Calculations on β-tantalum oxynitride(11-1) (O termination above N, from the bulk band edges) with hybrid DFT (HSE06) yield an ionization potential of 7.3 eV.

Calculations on the (010) surface of (H3O)Al(H5O2)F5·2H2O (space group Pc) (ending in AlF4 over 6 H, from the bulk band edges) with r2SCAN+rVV10 yield an ionization potential of 8.8 eV.